Ge4MgSr (P6/mmm) by DFT (LDA) => V/N 20.8 Å³ per atom
CoPd2Ti (P4/mmm) by DFT (PBEsol) => heat of formation -0.48 eV atom⁻¹
NScTi2 (R-3m) by DFT (PBEsol) => C13 49.13 GPa, C33 244.4 GPa, C44 27.99 GPa, νH 0.293, polycrystalline longitudinal sound velocity 6.778 km/s, speed of sound (shear waves, polycrystal) 3.667 km/s
NbO8Ru3 (C2/m), +2% (001) biaxial strain, out-of-plane dimension fixed by DFT (r2SCAN) => calculated band gap Eg 0.00 eV